{"compound": "InGaZnO₄", "space_group": "P2/m", "system": "In vacancy complexed with N incorporated on the O sublattice, Ga and Zn ordered in rows, charge +4, C1 symmetry, local vibrational mode: the highest of 5", "method": "r2SCAN", "remark": "the structure may be metastable in r2SCAN", "kinetic energy distribution (KED) fraction for the N atom in the defect": 0.71, "mode kinetic energy fraction on O at 1.23 Å from the defect's N": 0.21, "mode kinetic energy fraction on O at 1.24 Å from the defect's N": 0.08}
{"compound": "glassy Ga₂O₃", "system": "O atom (neighbours Ga at 1.85 Å (which has 5 O), Ga at 1.94 Å (5 O), Ga at 2.00 Å (5 O)), pristine structure from quench run 3, 1 eV line broadening, absolute energy scale set by the measured peak of ZnO", "method": "r2SCAN with half a core hole", "remark": "such values missed their lab check; a learned potential made the glass", "O K-edge absorption onset at a cross section of 0.25 Mb [eV]": 533.00, "centre of gravity of the oxygen K-edge X-ray absorption spectrum over 528–548 eV [eV]": 539.21, "O K-edge NEXAFS peak position (1st of 2) [eV]": 535.1, "energy position of oxygen K-edge XANES peak 2 of 2 [eV]": 538.6}
{"compound": "the aqueous oxidation of the Si-H bond of Si(SiH3)3-H (a cluster model of silicon) by H2O2 with F⁻", "system": "3 further explicit waters, etchant at 1 mol/L, its parts already together, multistep oxidation", "method": "ωB97M-V/SMD//B3LYP-D4", "remark": "this method missed its lab check", "activation free energy at 25 °C (largest rise from the reactants or any earlier minimum) [kJ mol⁻¹]": 127.4, "log₁₀(k_TST/s⁻¹) per bond (25 °C, [preassociated etchant] = 1 M)": -9.5}
{"compound": "amorphous Al₂O₃ film surface with an areal OH density of 7.2/nm²", "system": "reaction O-H* + HfCpCl3 → O-HfCl3* + CpH (HfCpCl3 = trichloro(cyclopentadienyl)hafnium), 1.11 nm² supercell, gas pressure 10 Pa", "method": "transition-state theory on rev-vdW-DF2//r2SCAN+rVV10", "remark": "this method missed its lab check on sticking probabilities; a higher saddle may lie on the way; includes a surface proton's move; one patch of a glass that a learned potential made; other bonds change too; the slab has a lower form; with estimated vibrations", "base-10 logarithm of the unimolecular rate constant from the adsorbed state in s⁻¹ at 250 °C": 3.0}
{"compound": "near-interfacial V_O defect with one F atom added, a-Al₂O₃ on a-InGaZnO₄", "system": "5.1 Å from interface 1 on the amorphous Al₂O₃ side", "method": "r2SCAN", "remark": "one site in one model; a nearby site is lower; a lower state of another sort isn't counted; a lower structure may be missing; not checked against measurements", "energy gain on capture of a free F atom (positive if bound), Fermi level at the a-InGaZnO₄ valence band maximum [eV]": 4.73, "binding energy of F relative to a free F atom (positive if bound), Fermi level at midgap of amorphous InGaZnO₄ [eV]": 5.48, "Eb(F) at EF = EC of a-InGaZnO₄ (vs. free F atom, Eb > 0 means bound) [eV]": 6.24}
{"compound": "amorphous In-Ga-Zn oxide (In:Ga:Zn = 3:1:1)", "system": "In atom (neighbours O at 2.12, 2.12, 2.13, 2.19 and 2.27 Å; nearest metal In at 3.10 Å; 4.94 Å from the defect) at an O vacancy (charge +1; the missing O was bonded to 2 In, 1 Ga and 1 Zn; nearest metals Ga at 1.9 Å, In at 2.4 Å, In at 2.5 Å, Zn at 2.5 Å and In at 3.6 Å)", "method": "HSE06 on r2SCAN geometries", "remark": "a learned potential made the glass; it may ionize in a larger cell; this form is never the stable one in HSE06", "spin-up minus spin-down s-electron count in the atomic PAW sphere [electrons]": 0.009, "p spin population ρp inside the atom's PAW sphere [electrons]": 0.002, "local d spin magnetization in the PAW sphere [electrons]": 0.000}
{"compound": "gas-phase reaction HfCp2Cl2 + B(OH)(OSiH3)2 → Hf(OB(OSiH3)2)CpCl2 + CpH", "system": "second reactant: a molecular model of boron's hydroxyl; surface modeled: silica", "method": "ωB97M-V//ωB97X-D3(BJ)", "transmission coefficient κ (Eckart tunneling, highest TS, 100 °C)": 3, "transmission coefficient κ (Eckart tunneling, highest TS, 200 °C)": 1.9, "transmission coefficient κ (Eckart tunneling, highest TS, 300 °C)": 1.5, "transmission coefficient κ (Eckart tunneling, highest TS, 400 °C)": 1.4}
{"compound": "H₂O(ads) → OH(ads) + H(ads) on the Ru(10-15) surface", "method": "rev-vdW-DF2", "remark": "not checked against measurements", "reaction energy at infinite separation of the adsorbed species [eV]": -0.83}